At the DFT-r2SCAN level, RbLiWO$_{4}$ (Cc, no. 9) shows an electron mass 14° off the c-axis of 0.63 m_e, a m$_{e}$* (14° from a*) of 0.73 m_e and an electron mass parallel to the b-axis of 0.80 m_e.